Compound & Symmetry & Method & Remark & Heat of formation [eV/atom] \\
\hline
trigonal Mg4SnSiO8 & P3m1, trigonal & HSE06 hybrid DFT & - & -2.53 \\
tetragonal Mg4Pt3Al & P4/mmm, tetragonal & AM05 & doubtful: it includes the strain energy of another functional's geometry & -0.62 \\
GdY3Lu4O12 & Pm & r2SCAN meta-GGA & - & -3.79 \\
SnW2O8 & P-3m1 & DFT-LDA & doubtful: it includes the strain energy of another functional's geometry & -2.25 \\
tetragonal CuFeBi & P4/nmm, tetragonal & DFT-LDA & doubtful: it includes the strain energy of another functional's geometry & 0.28 \\
rhombohedral AgAlS2 & R3m, rhombohedral & HSE06 hybrid DFT & - & -0.80 \\
rhombohedral CsVCl6 & R-3m, rhombohedral & HSE06 hybrid DFT & - & -1.34 \\
Ti6MnSb2 & P-62m & r2SCAN meta-GGA & doubtful: it includes the strain energy of another functional's geometry & -0.36 \\
tetragonal TaNbSn4 & I422, tetragonal & SevenNet-l3i5 (machine-learned potential) & - & -0.06 \\
MnCo2Ir2ZnGa2 & P4mm & HSE06 hybrid DFT & doubtful & -0.38 \\
Hf7Co6 & R-3m & HSE06 hybrid DFT & - & 0.03 \\
hexagonal MnAl6Pb2 & P-62m, hexagonal & MACE-MPA-0 (machine-learned potential) & doubtful: it relaxed to a cell whose proportions differ from the given one's by over 8% & 0.07 \\